{"compound": "YTe", "space_group": "P63/mmc", "method": "r2SCAN", "electronic density of states near the Fermi level (within about 0.2 eV) [states/eV per atom]": 0.599, "average vF [10⁵ m/s]": 4.589, "structural energy difference relative to the P-6m2 form [meV per atom]": -51.31}
{"compound": "ScFeLa2O6", "space_group": "R-3", "system": "ε = +3% along [0001], all other strain components zero", "method": "PBE", "remark": "doubtful: the cells may be in different spin or electronic states, so their differences needn't come from the stated change", "electronic density of states near the Fermi level (within about 0.2 eV) [states/eV per atom]": 0.832, "spin polarization near EF [%]": -17.20, "maximum atom-resolved spin moment [μ_B]": 2.259, "strain energy [meV per atom]": 34.67, "uniaxial tensile stress (negative in compression) [GPa]": 4.353}